| compound | symmetry | case | theory | remark | result | experiment |
|---|---|---|---|---|---|---|
| yttrium hexaboride (YB6) | Pm-3m | - | DFT-PBE | - | N(E) within ~0.4 eV of EF 0.122 states/eV per atom | - |
| iron palladium (FePd) | R-3m | (11-20) slab, 5.4 Å film | DFT-r2SCAN | - | workfunction 4.3 eV | - |
| HfZr2N3(0 0 1) surface | I4/mmm | 20.6 Å film | SevenNet-l3i5 (machine-learned potential) | - | surface energy γ 1.4 J/m^2 | - |
| YCl | R-3m | - | rev-vdW-DF2 | - | volume per atom 27 Å3/atom | - |
| Sn2GeSb6S3Te9 | Cm | - | r2SCAN+rVV10+SOC | doubtful: it includes the strain energy of another functional's geometry | excess enthalpy over a mechanical mixture of R3m GeSb2STe3 and R3m SnSb2STe3 -0.315 meV atom⁻¹ | - |
| InGaAl2S6 | R3 | - | PET-OMat-S (machine-learned potential) | - | transverse elastic wave velocity in the polycrystal 3.114 km/s; elastic-constant Debye temperature TD 388.4 K | - |
| WMoS2Te2 | Cm | 2D sheet, 1 layer | rVV10 | - | E_vac − E_CBM 4.1 eV | - |
| zinc-blende iron mononitride | - | - | r2SCAN+rVV10 | - | N(E) within ~0.4 eV of EF 0.553 states/eV per atom | - |
| rutile ZnF2 | P42/mnm | - | DFT-r2SCAN | - | mean clamped-ion dielectric constant 2.417; n∞ (orientational average) 1.555; birefringence (ne − no) 0.032 | refractive index 1.497 (rutile, single crystal) |
| Hf2Ta3C5 | Immm | - | DFT-PBEsol | - | N(E) within ~0.2 eV of EF 0.297 states/eV per atom | - |
| BiAlS3 | P3m1 | 2D sheet, 2 layers | PBE+D3(BJ) | doubtful | E_vac − E_CBM 3.7 eV | - |
| silicon dioxide (SiO2) | P1 | Ag on the Si site (Ag_Si) (site 2 of 4), 1 in 8 | DFT-PBEsol | - | net spin magnetic moment per cell 1 Bohr magnetons; largest local magnetic moment (spin contribution) 0.157 Bohr magnetons | - |